formula & space group & system & theory & ionisation energy [eV] \\
\hline
tetragonal NaLiHgO$_2$ & P4/nmm & (101) facet & DFT-r2SCAN & 4.66 \\
cubic Ba$_2$ZnTeO$_6$ & Fm-3m & (111) facet & r2SCAN+rVV10 & 4.76 \\
LaOsO4 & Cmc21 & (010) surface & DFT-r2SCAN & 5.05 \\
rhombohedral InSnTe & R-3m & (0001) facet & r2SCAN+rVV10 & 4.92 \\
rhombohedral scandium(III) selenide (Sc$_2$Se$_3$) & R-3c & (0001) facet & DFT-r2SCAN & 6.81 \\
monoclinic Mn$_2$VO$_5$ & C2/c & (100) facet & DFT-r2SCAN & 5.49 \\
trigonal HgReCl$_6$ & P3$_1$12 & (0001) facet & r2SCAN+rVV10 & 6.94 \\
tetragonal Li$_2$HgZnI$_4$ & I-42m & (110) facet & DFT-r2SCAN & 5.29 \\
tetragonal Li$_{15}$Mn$_4$O(PO$_4$)$_3$P$_4$ & P-42m & (001) facet & DFT-r2SCAN & 2.95 \\
tialite (aluminum titanate) & - & (011) facet & DFT-r2SCAN & 7.19 \\
monoclinic AgH$_2$F$_3$ & C2/c & (001) facet & DFT-r2SCAN & 6.91 \\
ScInS2 & P63/mmc & (0001) surface & DFT-r2SCAN & 4.72 \\
AlAsO4 & P3121 & (01-12) surface & r2SCAN+rVV10 & 8.17 \\
PbBiOF3 & P4/nmm & (102) surface & DFT-r2SCAN & 6.42 \\
monoclinic Mg$_3$MoN$_4$ & C2/m & (201) facet & DFT-r2SCAN & 4.02 \\
double perovskite Cs$_2$BiCuCl$_6$ & - & (111) facet & DFT-r2SCAN & 4.55 \\
rhombohedral NaSrI$_3$ & R-3 & (0001) facet & DFT-r2SCAN & 7.35 \\
LaTiO2N & Pna21 & (100) surface & DFT-r2SCAN & 4.98 \\
monoclinic Th$_2$HfO$_6$ & P2/c & (21-1) facet & DFT-r2SCAN & 6.34 \\
monoclinic arsenic tritelluride (As$_2$Te$_3$) & P2$_1$/c & (010) facet & r2SCAN+D4 & 4.88 \\
monoclinic Cs$_3$Ag$_2$AuBi$_2$ & C2/m & (001) facet & DFT-r2SCAN & 2.64 \\
orthorhombic CuBS$_2$ & Pna2$_1$ & (010) facet & DFT-r2SCAN & 5.54 \\
CsAuHg & Pnma & (001) surface & DFT-r2SCAN & 3.69 \\
orthorhombic SrCdI$_4$ & Cmcm & (110) facet & r2SCAN+rVV10 & 6.81 \\